Computed values

When WMoO<sub>6</sub> (Imma, No. 74) (+1.8% [010]/[001] shear strain) is calculated with DFT-PBEsol, the strain energy is 0.764 meV atom⁻¹ and the σ<sub>shear</sub> is 0.963 GPa.
We ran SevenNet-0+D3(BJ) (machine-learned potential) on Ba<sub>2</sub>LaNbO<sub>6</sub> (C2/m, No. 12) and found that its ΔE<sub>f</sub> is -3.1 eV/atom.
When Zr<sub>10</sub>Al<sub>3</sub>Sb<sub>3</sub> (P-62m, No. 189) (ε<sub>biax</sub> = +2.4% in the (0001) plane) is calculated with AM05, the DOS within ~0.4 eV of E<sub>F</sub> is 0.658 states/eV per atom.
When BN (P-6m2) (+1% uniaxial strain along [11-20]) is calculated with rev-vdW-DF2, the strain energy is 2.238 meV atom⁻¹ and the uniaxial normal stress (compression negative) is 8.263 GPa.
When Fe2Pt3Ni3 (P4mm) is calculated with PET-OMat-S (machine-learned potential), the B<sub>0</sub> is 138 GPa.
We ran rev-vdW-DF2 on a sheet of TiSnSe2Te2 (on the lattice of HfSnSe2Te2) and found that its DOS within ~0.2 eV of E<sub>F</sub> is 0.346 states/eV per atom.
We ran DFT-PBEsol on Ag5Ti2F13 (C2/m) (+0.5% biaxial strain in the (001) plane) and found that its electron effective mass is 0.89 m0.
When Li2IrZn (F-43m) is calculated with optB86b-vdW (remark: without LO-TO splitting), the top zone-centre optical mode is 427 cm^-1.
When Hf4Zr2CN5 (Cm) is calculated with DFT-PBE, the V/N is 12 Å³ per atom.
When SnGeC<sub>6</sub> (P-42m, No. 111) (P = 6 GPa) is calculated with GFN1-xTB (tight binding), the V/N is 9 Å³ per atom.
When half-Heusler ScAuSn (F-43m, No. 216) is calculated with DFT-r2SCAN, the theoretical band-gap energy is 0.2 eV.
We ran PET-MAD-S 1.6 (machine-learned potential) on GeSi<sub>4</sub>C<sub>5</sub> (I-4m2, No. 119) (remark: without LO-TO splitting) and found that its top zone-centre optical mode is 902 cm^-1.